Relaxed structures from a DFT study of interstitial O near the interface of SiO2 on GaN(1-100)

They can include metastable forms and reference structures, such as a clean host or a free molecule. Learned potentials proposed many of the starting structures, and made any amorphous part.

A periodic cell (Ga80H4N80O71Si35, charge -1, net moment 1 μB), relaxed in r2SCAN:
270
Lattice="12.7344 0 0 0 10.3688 0 -0.7418 0.9081 25.2844" pbc="T T T"
N 10.893 4.728 0.382
Ga 10.908 2.756 0.574
Ga 10.933 7.961 0.635
Ga 1.389 8.07 0.63
N 10.852 9.916 0.631
N 1.474 10.059 0.589
Ga 1.407 2.822 0.671
N 7.713 4.636 0.686
N 1.401 4.774 0.653
N 4.584 4.87 0.655
Ga 7.738 8.043 0.673
Ga 4.599 2.911 0.801
Ga 4.551 8.095 0.815
N 4.629 10.046 0.812
Ga 7.737 2.723 0.93
N 7.702 10.012 0.88
Ga 12.523 0.262 1.485
Ga 9.342 5.385 1.53
Ga 12.481 5.444 1.453
N 12.513 2.211 1.55
Ga 2.964 5.503 1.599
N 9.339 7.333 1.596
N 12.539 7.396 1.577
Ga 9.349 0.235 1.711
Ga 2.991 0.308 1.687
N 9.41 2.178 1.703
N 2.985 2.257 1.666
Ga 6.18 5.452 1.665
N 2.921 7.445 1.669
N 6.167 7.395 1.67
Ga 6.156 0.29 1.827
N 6.12 2.228 1.819
N 12.5 4.798 3.324
Ga 12.508 2.837 3.397
N 2.967 4.823 3.425
N 9.345 4.787 3.392
Ga 9.346 7.985 3.439
Ga 12.522 8.021 3.411
N 12.526 9.985 3.354
Ga 9.372 2.837 3.504
Ga 2.965 2.869 3.492
N 6.155 4.814 3.488
Ga 2.939 8.041 3.498
Ga 6.162 8.016 3.511
N 9.349 9.941 3.504
N 2.967 9.997 3.485
Ga 6.152 2.866 3.599
N 6.15 9.963 3.593
Ga 1.343 5.438 4.322
Ga 10.94 5.428 4.322
Ga 7.772 0.239 4.441
Ga 10.96 0.234 4.363
Ga 1.348 0.26 4.355
Ga 4.541 0.26 4.445
N 1.353 2.214 4.356
N 4.537 2.212 4.438
N 7.778 2.196 4.429
N 10.96 2.188 4.388
Ga 7.773 5.432 4.378
Ga 4.545 5.453 4.388
N 1.348 7.388 4.386
N 4.542 7.397 4.399
N 7.766 7.375 4.395
N 10.945 7.377 4.358
Ga 1.354 2.837 6.198
Ga 10.931 2.831 6.216
N 1.353 4.791 6.168
N 4.556 4.796 6.219
N 7.761 4.785 6.211
N 10.922 4.785 6.169
Ga 1.358 8.02 6.219
Ga 4.547 8.021 6.239
Ga 7.76 8.014 6.232
Ga 10.937 8.012 6.199
N 1.361 9.975 6.192
N 10.941 9.965 6.201
Ga 4.549 2.845 6.257
Ga 7.765 2.834 6.256
N 4.544 9.97 6.257
N 7.756 9.964 6.259
N 2.944 2.193 7.122
N 6.16 2.194 7.146
N 12.51 2.188 7.131
Ga 2.943 5.43 7.106
Ga 6.165 5.426 7.124
Ga 9.351 5.42 7.135
Ga 12.5 5.423 7.111
N 6.152 7.375 7.129
N 9.358 7.371 7.139
N 12.513 7.374 7.148
Ga 2.941 10.609 7.139
Ga 6.149 10.609 7.146
Ga 9.358 10.605 7.145
Ga 12.518 10.606 7.133
N 9.352 2.191 7.17
N 2.947 7.381 7.15
Ga 2.95 2.829 8.943
N -0.254 4.777 8.95
N 2.944 4.785 8.94
Ga -0.242 2.825 8.955
Ga 6.162 2.833 8.974
Ga 9.334 2.827 9.009
N 6.173 4.783 8.962
N 9.34 4.776 8.979
Ga -0.22 8.011 8.983
Ga 2.946 8.014 8.993
Ga 6.152 8.012 8.958
Ga 9.36 8.011 8.97
N -0.219 9.959 8.966
N 2.948 9.959 8.969
N 6.142 9.961 8.97
N 9.344 9.966 8.979
N 1.356 2.161 9.829
N 4.556 2.173 9.842
Ga 1.338 5.431 9.842
Ga 4.559 5.426 9.825
N 7.755 7.353 9.85
N 7.731 2.203 9.949
N 10.924 2.19 9.934
Ga 7.76 5.399 9.917
Ga 10.912 5.403 9.932
N 1.356 7.379 9.948
N 4.556 7.377 9.894
N 10.942 7.357 9.929
Ga 1.369 10.576 9.907
Ga 4.541 10.589 9.883
Ga 7.732 10.616 9.867
Ga 10.938 10.6 9.895
Ga 1.347 2.83 11.607
Ga 4.549 2.819 11.641
N 1.305 4.78 11.645
N 4.573 4.77 11.628
Ga 7.771 8.023 11.636
Ga 4.601 8.039 11.72
N 1.38 9.941 11.743
N 10.944 9.94 11.713
N 4.527 9.969 11.716
N 7.717 9.969 11.674
Ga 7.702 2.831 11.806
Ga 10.928 2.839 11.768
N 7.774 4.774 11.784
N 10.883 4.786 11.793
Ga 1.334 8.008 11.81
Ga 10.951 7.99 11.752
N 2.934 2.248 12.52
Ga 2.946 5.343 12.506
N -0.181 2.13 12.622
N 9.325 2.139 12.641
Ga 6.129 5.376 12.625
N 3.001 7.292 12.607
N 6.225 7.337 12.606
N 9.322 7.404 12.641
Ga 9.325 10.574 12.585
N 6.078 2.14 12.732
Ga -0.225 5.362 12.712
Ga -0.21 10.528 12.69
Ga 6.127 10.547 12.66
Ga 2.953 10.605 12.738
Ga 9.323 5.42 12.813
N -0.229 7.315 12.875
H 9.353 2.418 13.625
O 2.848 7.79 13.977
Si 2.877 2.944 14.142
O 2.856 4.544 14.109
Si 0.019 2.774 14.24
O -0.242 4.351 14.234
O 6.014 4.429 14.176
Si 6.395 7.978 14.245
Si 9.261 8.165 14.244
O 6.102 9.546 14.193
O 9.223 9.762 14.19
H 2.956 10.358 14.239
Si 5.748 2.863 14.327
O -0.218 9.603 14.274
Si 12.205 8.05 14.503
O 9.363 4.982 14.602
O 1.504 2.378 14.791
O 4.247 2.451 14.827
O 7.858 7.611 14.872
O 10.651 7.706 14.919
O 5.293 7.082 15.02
O 11.669 1.923 15.088
Si 3.774 7.512 15.309
O 6.632 2.156 15.451
O 0.223 7.389 15.783
O 3.877 8.951 16.044
Si 9.303 4.683 16.182
O 3.097 6.394 16.231
Si 11.362 2.296 16.622
O 10.352 3.525 16.609
O 7.859 4.102 16.627
Si 7.245 2.64 16.856
O 8.274 1.437 17.094
O 9.588 5.88 17.235
O 0.01 2.745 17.322
O 10.787 1.023 17.446
Si 0.134 7.595 17.401
O 0.483 9.162 17.626
Si 3.953 9.229 17.627
Si 2.838 6.456 17.825
O 2.842 10.369 17.927
O 6.282 2.748 18.137
O 1.247 6.61 18.067
Si 9.354 1.08 18.202
O 11.474 7.314 18.155
O 3.622 7.79 18.325
O 5.359 9.68 18.277
O 3.457 5.152 18.53
Si 10.107 6.565 18.596
Si 1.42 10.007 18.623
Si 0.388 2.514 18.873
O 8.969 10.071 18.88
O 0.698 0.961 19.148
O 8.937 7.554 19.111
O 1.651 3.412 19.188
O 9.387 2.277 19.297
O 4.157 2.745 19.505
Si 3.094 3.944 19.549
Si 5.746 2.502 19.632
O 11.912 2.993 19.811
O 1.777 9.044 19.845
O 10.409 5.631 19.912
Si 8.577 8.902 19.905
Si 5.667 9.828 19.881
O 6.032 1.006 20.155
O 6.987 8.956 20.258
Si 10.538 2.433 20.433
O 6.421 3.473 20.738
O 4.329 9.43 20.728
O 3.142 7.11 20.949
O 10.837 0.943 20.959
Si 2.884 8.695 20.952
O 3.085 4.506 21.055
O 8.12 5.436 21.139
O 5.392 5.822 21.249
O 9.49 9.06 21.241
Si 9.717 5.135 21.304
O 9.99 3.539 21.467
Si 6.664 4.847 21.544
Si 3.802 5.822 21.622
O 12.09 9.018 21.772
Si 10.741 9.934 21.806
O 2.083 9.084 22.281
O 10.33 5.806 22.677
Si 0.578 9.289 22.837
O 0.336 10.887 23.113
O 6.696 4.711 23.16
O 3.437 5.802 23.199
O 10.556 10.451 23.315
O 2.644 0.939 23.824
O 8.223 11.07 23.798
O 8.259 6.638 23.923
O 5.438 11.114 23.864
Si 9.866 6.499 24.083
O 5.621 6.847 24.115
O 0.485 8.43 24.192
Si 9.753 1.063 24.278
Si 1.109 1.318 24.257
O 10.101 2.628 24.338
O 0.788 2.879 24.347
Si 6.893 5.886 24.25
O 10.421 7.963 24.34
Si 4.038 6.661 24.412
H 7.028 8.764 24.447
Si 6.873 1.201 24.526
Si 4.043 1.342 24.491
O 4.095 2.938 24.535
O 3.481 8.143 24.53
O 6.975 2.774 24.642
H 0.696 6.029 24.974

A periodic cell (Ga80H4N80O71Si35, charge -2), relaxed in r2SCAN:
270
Lattice="12.7344 0 0 0 10.3688 0 -0.7418 0.9081 25.2844" pbc="T T T"
N 10.899 4.728 0.397
Ga 10.919 2.757 0.574
Ga 10.944 7.962 0.619
Ga 1.397 8.075 0.634
N 10.864 9.919 0.628
N 1.483 10.065 0.593
Ga 1.418 2.828 0.672
N 7.716 4.639 0.689
N 1.41 4.78 0.655
N 4.592 4.877 0.668
Ga 7.749 8.047 0.658
Ga 4.61 2.918 0.804
Ga 4.56 8.1 0.815
N 4.638 10.051 0.81
Ga 7.747 2.728 0.93
N 7.714 10.017 0.873
Ga 12.532 0.268 1.484
N 12.524 2.216 1.549
Ga 9.347 5.391 1.528
Ga 12.489 5.45 1.456
Ga 2.972 5.511 1.605
N 9.35 7.338 1.58
N 12.543 7.401 1.573
Ga 9.361 0.24 1.702
Ga 3.002 0.316 1.686
N 9.421 2.183 1.698
N 2.995 2.264 1.665
Ga 6.191 5.46 1.668
N 6.182 7.404 1.661
N 2.929 7.452 1.67
Ga 6.169 0.296 1.821
N 6.132 2.232 1.816
N 12.512 4.806 3.32
N 12.537 9.993 3.346
Ga 12.521 2.846 3.397
N 2.979 4.831 3.425
N 9.361 4.794 3.383
Ga 9.363 7.994 3.422
Ga 12.53 8.029 3.407
Ga 9.388 2.845 3.499
Ga 2.978 2.877 3.494
N 6.174 4.822 3.486
Ga 2.951 8.05 3.499
Ga 6.184 8.025 3.505
N 9.367 9.95 3.489
N 2.979 10.007 3.48
Ga 6.17 2.875 3.597
N 6.171 9.973 3.583
N 1.365 2.223 4.347
Ga 1.354 5.448 4.326
Ga 10.952 5.437 4.325
N 10.954 7.385 4.342
Ga 7.795 0.249 4.434
Ga 10.973 0.244 4.362
Ga 1.358 0.269 4.353
Ga 4.559 0.269 4.437
N 4.554 2.221 4.424
N 7.798 2.206 4.418
N 10.973 2.198 4.38
Ga 7.794 5.442 4.379
Ga 4.563 5.463 4.387
N 1.355 7.398 4.369
N 4.562 7.406 4.373
N 7.793 7.384 4.374
Ga 1.365 2.846 6.2
Ga 10.947 2.841 6.22
N 1.361 4.799 6.156
N 4.58 4.804 6.203
N 7.794 4.793 6.198
N 10.937 4.792 6.156
Ga 1.362 8.026 6.215
Ga 4.575 8.027 6.226
Ga 7.802 8.023 6.221
Ga 10.946 8.021 6.193
N 1.364 9.983 6.175
N 4.569 9.978 6.234
N 7.793 9.974 6.238
N 10.955 9.974 6.184
Ga 7.793 2.844 6.256
Ga 4.57 2.854 6.253
N 2.96 2.199 7.092
N 6.184 2.204 7.117
N 12.523 2.196 7.12
Ga 2.961 5.438 7.097
Ga 6.194 5.436 7.119
Ga 12.509 5.432 7.121
N 2.964 7.383 7.083
N 6.197 7.381 7.067
N 9.386 7.382 7.144
N 12.509 7.381 7.12
Ga -0.209 10.613 7.141
Ga 2.957 10.614 7.117
Ga 6.181 10.619 7.126
N 9.374 2.198 7.166
Ga 9.376 5.429 7.154
Ga 9.384 10.61 7.16
Ga 2.969 2.836 8.93
N -0.25 4.778 8.937
N 2.964 4.786 8.907
N 6.213 4.784 8.931
Ga 2.97 7.998 8.949
Ga 6.217 8.019 8.913
N 2.962 9.952 8.913
N 6.194 9.97 8.922
Ga -0.231 2.83 8.966
Ga 6.193 2.841 8.965
Ga 9.363 2.833 9.026
N 9.376 4.781 8.979
Ga -0.239 8.015 8.984
Ga 9.403 8.009 9.014
N -0.225 9.967 8.954
N 9.38 9.967 8.976
N 4.625 7.377 9.722
N 1.376 2.155 9.79
N 4.58 2.168 9.785
Ga 1.359 5.441 9.837
Ga 4.587 5.441 9.806
N 1.346 7.378 9.811
N 7.791 7.356 9.836
Ga 4.567 10.585 9.815
N 7.756 2.204 9.931
N 10.944 2.185 9.945
Ga 7.789 5.405 9.93
Ga 1.389 10.569 9.875
Ga 7.765 10.614 9.873
Ga 10.938 5.419 9.977
N 10.964 7.372 10.001
Ga 10.955 10.585 9.953
Ga 1.37 2.819 11.586
Ga 4.575 2.805 11.603
N 1.318 4.742 11.604
N 4.625 4.723 11.57
Ga 4.574 8.003 11.598
N 4.559 9.964 11.602
Ga 1.458 7.972 11.713
Ga 7.806 8.007 11.665
N 1.403 9.93 11.677
N 7.75 9.963 11.658
Ga 7.735 2.832 11.809
Ga 10.948 2.837 11.8
N 7.811 4.77 11.775
N 10.912 4.789 11.823
N 10.959 9.926 11.771
Ga 10.988 7.973 11.937
N 3.048 7.221 12.217
Ga 2.995 5.411 12.435
N 2.962 2.212 12.469
N 6.197 7.337 12.483
N -0.152 2.107 12.608
Ga 6.139 5.383 12.588
Ga 6.13 10.543 12.587
Ga 3.001 10.562 12.65
N 6.103 2.137 12.694
N 9.344 2.112 12.651
Ga -0.159 5.361 12.724
N 9.309 7.387 12.717
Ga -0.156 10.503 12.686
Ga 9.327 10.523 12.678
Ga 9.345 5.438 12.877
N -0.084 7.31 12.871
H 9.354 2.445 13.619
O 2.854 4.533 14.017
Si 2.901 2.941 14.079
O 6.037 4.433 14.145
Si 6.139 7.992 14.122
O 5.948 9.581 14.106
H 3.073 10.281 14.141
Si 0.056 2.746 14.228
O -0.212 4.319 14.227
O 9.077 9.697 14.242
Si 5.77 2.866 14.29
O -0.066 9.609 14.277
Si 9.109 8.079 14.442
O 2.025 7.998 14.522
Si 0.373 8.076 14.458
O 9.294 4.788 14.595
O 4.792 7.216 14.618
O 1.548 2.353 14.758
O 4.267 2.459 14.781
O 7.54 7.578 14.814
O 11.715 1.889 15.086
O 10.235 7.469 15.289
Si 3.39 7.641 15.302
O 6.64 2.147 15.422
O -0.005 7.327 15.845
O 3.857 8.977 16.121
Si 9.299 4.638 16.198
O 3.046 6.41 16.296
Si 11.374 2.256 16.613
O 10.362 3.477 16.613
O 7.861 4.044 16.681
Si 7.235 2.586 16.845
O 8.243 1.361 17.086
O 0.02 2.692 17.339
O 9.557 5.752 17.346
O 10.781 0.992 17.444
Si 0.007 7.59 17.43
O 0.448 9.147 17.637
Si 3.906 9.222 17.691
Si 2.741 6.472 17.868
O 2.801 10.367 18.025
O 6.256 2.662 18.128
O 1.147 6.621 18.11
Si 9.339 1.021 18.179
O 11.392 7.349 18.27
O 5.32 9.662 18.34
O 3.535 7.796 18.402
O 3.352 5.165 18.587
Si 10.048 6.539 18.637
Si 1.362 9.978 18.664
Si 0.344 2.475 18.9
O 8.979 10.016 18.887
O 0.626 0.922 19.206
O 8.846 7.492 19.169
O 9.337 2.215 19.29
O 1.602 3.361 19.276
O 4.13 2.761 19.495
Si 5.713 2.488 19.625
Si 3.041 3.933 19.58
O 11.848 2.977 19.803
Si 8.546 8.873 19.922
O 1.703 9.021 19.901
Si 5.629 9.822 19.931
O 10.387 5.625 19.97
O 5.961 1.008 20.216
O 6.965 8.978 20.313
Si 10.481 2.402 20.419
O 6.394 3.477 20.723
O 4.295 9.397 20.778
O 10.804 0.927 20.977
O 3.082 7.082 20.995
Si 2.843 8.67 20.97
O 3.069 4.469 21.102
O 8.094 5.426 21.187
Si 9.689 5.1 21.328
O 5.362 5.822 21.258
O 9.47 9.032 21.26
O 9.925 3.496 21.469
Si 6.63 4.839 21.546
Si 3.774 5.801 21.639
O 12.074 9.008 21.788
Si 10.719 9.913 21.807
O 2.07 9.074 22.318
O 10.322 5.744 22.713
Si 0.561 9.284 22.847
O 0.329 10.885 23.128
O 6.644 4.71 23.171
O 3.442 5.783 23.229
O 10.556 10.429 23.326
O 2.649 0.947 23.825
O 8.233 11.082 23.793
O 8.256 6.622 23.93
O 5.446 11.124 23.864
Si 9.864 6.48 24.09
O 5.624 6.866 24.135
Si 6.883 5.883 24.25
O 0.462 8.429 24.207
Si 9.767 1.064 24.273
Si 1.113 1.319 24.257
O 10.121 2.628 24.34
O 10.418 7.946 24.336
O 0.795 2.882 24.35
Si 4.041 6.664 24.42
H 7.05 8.778 24.431
Si 6.884 1.21 24.521
Si 4.05 1.348 24.489
O 4.103 2.944 24.539
O 3.475 8.143 24.537
O 6.993 2.782 24.642
H 0.705 6.038 24.978

A periodic cell (Ga80H4N80O71Si35), relaxed in HSE06:
270
Lattice="12.7344 0 0 0 10.3688 0 -0.7418 0.9081 25.2844" pbc="T T T"
N 10.894 4.718 0.407
Ga 10.906 2.744 0.586
Ga 10.933 7.951 0.645
Ga 1.389 8.061 0.633
N 10.854 9.906 0.647
N 1.469 10.051 0.609
Ga 1.405 2.811 0.683
N 7.712 4.625 0.703
N 1.399 4.763 0.67
N 4.58 4.856 0.669
Ga 7.736 8.034 0.685
Ga 4.597 2.897 0.809
Ga 4.551 8.08 0.821
N 4.625 10.032 0.828
Ga 7.733 2.711 0.931
N 7.7 10.004 0.897
Ga 12.52 0.254 1.493
Ga 9.34 5.377 1.534
Ga 12.481 5.437 1.461
N 12.511 2.203 1.566
Ga 2.964 5.495 1.604
N 9.339 7.325 1.609
N 12.54 7.388 1.59
Ga 9.348 0.227 1.714
Ga 2.99 0.299 1.692
N 2.983 2.248 1.679
N 9.405 2.17 1.713
Ga 6.178 5.442 1.666
N 2.919 7.436 1.68
N 6.165 7.385 1.683
Ga 6.153 0.283 1.831
N 6.119 2.219 1.829
N 12.5 4.794 3.337
Ga 12.507 2.832 3.405
N 2.967 4.818 3.436
N 9.345 4.783 3.402
Ga 9.346 7.981 3.444
Ga 12.522 8.016 3.417
N 12.524 9.981 3.367
Ga 9.37 2.832 3.507
Ga 2.965 2.863 3.498
N 6.155 4.809 3.496
Ga 2.939 8.036 3.501
Ga 6.161 8.011 3.516
N 9.348 9.938 3.512
N 2.965 9.992 3.495
Ga 6.151 2.861 3.602
N 6.149 9.959 3.602
Ga 1.344 5.434 4.326
Ga 10.939 5.425 4.327
Ga 7.771 0.235 4.442
Ga 10.958 0.231 4.367
Ga 1.349 0.257 4.359
Ga 4.54 0.255 4.448
N 1.353 2.211 4.365
N 4.537 2.209 4.445
N 7.777 2.193 4.436
N 10.957 2.186 4.394
Ga 4.546 5.449 4.391
Ga 7.772 5.428 4.38
N 1.348 7.385 4.393
N 4.541 7.393 4.406
N 7.766 7.372 4.402
N 10.945 7.374 4.366
Ga 1.355 2.836 6.202
Ga 10.931 2.83 6.219
N 1.353 4.79 6.173
N 4.556 4.795 6.223
N 7.762 4.784 6.214
N 10.922 4.784 6.174
Ga 1.359 8.019 6.222
Ga 4.547 8.019 6.242
Ga 7.76 8.012 6.234
Ga 10.937 8.011 6.203
N 1.361 9.974 6.197
N 10.941 9.964 6.205
Ga 4.549 2.842 6.26
Ga 7.765 2.832 6.258
N 4.544 9.969 6.26
N 7.757 9.963 6.261
N 2.944 2.193 7.125
N 6.16 2.194 7.146
N 12.51 2.189 7.132
Ga 2.944 5.429 7.107
Ga 6.166 5.425 7.125
Ga 9.351 5.419 7.138
Ga 12.5 5.422 7.113
N 6.152 7.375 7.129
N 9.358 7.371 7.14
N 12.514 7.373 7.15
Ga 2.942 10.608 7.141
Ga 6.149 10.607 7.146
Ga 9.358 10.604 7.145
Ga 12.519 10.605 7.135
N 9.352 2.19 7.17
N 2.947 7.38 7.151
Ga 2.952 2.828 8.947
N -0.253 4.778 8.949
N 2.946 4.785 8.937
Ga -0.24 2.825 8.956
Ga 6.163 2.832 8.974
Ga 9.335 2.827 9.01
N 6.174 4.783 8.959
N 9.342 4.777 8.977
Ga -0.217 8.01 8.986
Ga 2.948 8.014 8.993
Ga 6.153 8.011 8.958
Ga 9.36 8.01 8.971
N -0.217 9.959 8.963
N 2.949 9.96 8.966
N 6.144 9.961 8.966
N 9.346 9.966 8.975
N 1.357 2.163 9.826
N 4.558 2.174 9.84
Ga 1.341 5.43 9.841
Ga 4.56 5.424 9.825
N 7.756 7.353 9.845
N 7.732 2.203 9.941
N 10.926 2.191 9.928
Ga 7.762 5.398 9.918
Ga 10.913 5.403 9.932
N 1.358 7.379 9.945
N 4.557 7.376 9.888
N 10.943 7.358 9.925
Ga 1.37 10.575 9.905
Ga 4.543 10.587 9.882
Ga 7.733 10.615 9.864
Ga 10.94 10.6 9.893
Ga 1.349 2.83 11.609
Ga 4.553 2.817 11.644
N 1.31 4.781 11.638
N 4.573 4.768 11.621
Ga 7.77 8.021 11.634
Ga 4.601 8.033 11.72
N 1.381 9.937 11.733
N 10.947 9.94 11.704
N 4.53 9.964 11.707
N 7.719 9.968 11.664
Ga 7.704 2.829 11.803
Ga 10.932 2.838 11.766
N 7.776 4.771 11.777
N 10.884 4.786 11.787
Ga 1.34 8.005 11.813
Ga 10.952 7.99 11.752
N 2.937 2.243 12.508
Ga 2.95 5.338 12.508
N -0.18 2.129 12.613
N 9.328 2.136 12.626
Ga 6.13 5.372 12.621
N 3.005 7.29 12.613
N 6.225 7.333 12.594
N 9.322 7.403 12.628
Ga 9.327 10.57 12.576
N 6.085 2.136 12.724
Ga -0.221 5.361 12.706
Ga -0.208 10.527 12.683
Ga 6.129 10.543 12.653
Ga 2.955 10.603 12.729
Ga 9.325 5.421 12.815
N -0.227 7.315 12.861
H 9.357 2.407 13.609
O 2.876 7.781 13.959
Si 2.881 2.931 14.135
O 2.861 4.527 14.098
Si 0.025 2.772 14.235
O -0.227 4.347 14.215
O 6.009 4.417 14.159
Si 6.398 7.973 14.236
Si 9.261 8.164 14.232
O 6.106 9.538 14.174
O 9.221 9.757 14.173
H 2.959 10.351 14.233
Si 5.751 2.855 14.326
O -0.217 9.598 14.254
Si 12.205 8.052 14.496
O 9.359 4.996 14.6
O 1.507 2.366 14.774
O 4.251 2.434 14.808
O 7.861 7.61 14.853
O 10.652 7.707 14.894
O 5.302 7.073 15.004
O 11.674 1.932 15.08
Si 3.787 7.506 15.304
O 6.628 2.162 15.457
O 0.213 7.396 15.776
O 3.897 8.941 16.035
Si 9.298 4.691 16.18
O 3.104 6.388 16.214
Si 11.358 2.306 16.615
O 10.348 3.531 16.585
O 7.854 4.108 16.612
Si 7.239 2.653 16.864
O 8.263 1.452 17.112
O 9.579 5.874 17.246
O 0 2.756 17.319
O 10.778 1.032 17.422
Si 0.13 7.584 17.398
O 0.479 9.145 17.639
Si 3.952 9.217 17.62
Si 2.837 6.446 17.806
O 2.836 10.352 17.899
O 1.246 6.595 18.04
O 6.278 2.776 18.142
Si 9.358 1.083 18.199
O 11.475 7.29 18.15
O 3.611 7.78 18.309
O 5.35 9.667 18.281
O 3.455 5.149 18.514
Si 10.105 6.561 18.604
Si 1.425 10 18.615
Si 0.394 2.513 18.863
O 8.985 10.067 18.864
O 0.706 0.96 19.12
O 8.944 7.558 19.117
O 1.657 3.408 19.177
O 9.411 2.264 19.305
O 4.159 2.761 19.515
Si 3.091 3.952 19.543
Si 5.745 2.513 19.634
O 11.929 2.986 19.814
O 1.796 9.061 19.848
O 10.404 5.637 19.925
Si 8.584 8.912 19.897
Si 5.669 9.833 19.878
O 6.027 1.013 20.139
O 6.997 8.974 20.249
Si 10.558 2.43 20.438
O 4.339 9.441 20.737
O 6.423 3.468 20.752
O 10.858 0.951 20.984
O 3.073 4.528 21.043
O 3.163 7.128 20.972
Si 2.895 8.709 20.959
O 8.125 5.421 21.159
O 9.495 9.078 21.232
Si 9.721 5.128 21.313
O 5.396 5.811 21.268
O 10.009 3.538 21.469
Si 6.668 4.838 21.557
Si 3.805 5.825 21.624
O 12.088 9.016 21.788
Si 10.745 9.938 21.811
O 2.083 9.093 22.284
O 10.323 5.79 22.698
Si 0.58 9.284 22.843
O 0.328 10.876 23.138
O 6.705 4.712 23.177
O 3.448 5.789 23.205
O 10.545 10.438 23.326
O 8.22 11.056 23.826
O 2.637 0.926 23.851
O 5.432 11.094 23.889
O 8.263 6.637 23.963
Si 9.869 6.485 24.099
O 5.622 6.839 24.148
O 0.497 8.425 24.2
Si 9.751 1.05 24.29
Si 1.104 1.307 24.272
Si 6.896 5.881 24.265
O 10.096 2.611 24.362
O 0.784 2.865 24.369
Si 4.038 6.643 24.42
O 10.434 7.939 24.368
Si 6.868 1.186 24.54
Si 4.039 1.326 24.505
O 3.476 8.119 24.55
H 7.024 8.759 24.454
O 4.091 2.917 24.553
O 6.963 2.757 24.652
H 0.693 6.013 24.992
